B3LYP run on rhombohedral ordered MgS0.6Se0.4 (R3m, #160) finished: theoretical energy gap = 4.26 eV
HSE06 run on rhombohedral GaYO3 (R3c, #161) finished: theoretical energy gap = 5.08 eV